Computed values

* a Si dangling bond (backed by two N and one O) with As in place of the Si near the interface of SiO2 on Si3N4, 0.7 Å into the amorphous Si3N4 from interface 2: HSE06 (remark: one site in one model; this method missed its lab check) 0/-1 CTL referenced to the VBM of amorphous Si3N4 2.59 eV